Simulation summary

Compound	Case	Functional	Remark	¹H principal hyperfine coupling constant (smallest in magnitude) [MHz]	Median-magnitude eigenvalue of A(¹H) [MHz]	Strongest principal component of the ¹H hyperfine interaction [MHz]
4H-silicon carbide	(O$_{C}$–H$_{i}$) defect complex, 4H polytype, charge 0, spin 1/2, on the quasi-cubic site of C, about C1 symmetry, nucleus: H with 2 Si at 1.55 to 1.74 Å, part of the defect, 1.74 Å from the atom with the most spin	HSE06 hybrid DFT	this charge is never the stable one	-22.4	-76.5	-77.6